Computed values

DFT-PBE gives the scandium aluminum oxide ScAl3O6 (P-3m1, No. 164) a mass density of 3.694 g/cm^3, a mean nearest-neighbor separation of 1.909 Å, a lattice parameter a of 3.137 Å, a c-axis length of 11.71 Å and a mean first-shell distance ⟨R⟩ for the Al site of 1.923 Å.